Task: estimate the r2SCAN on HSE06 geometries result for S on Si's site next to interstitial Cl in diamond cubic Si [Fd-3m] (charge 0, spin 1/2, about Cs symmetry, nucleus: Si with 4 Si at 2.35 to 2.36 Å, 5.61 Å from the atom with the most spin, mean of 2 alike).
Answer: net spin on the atom (in its Voronoi cell) 0.019 electrons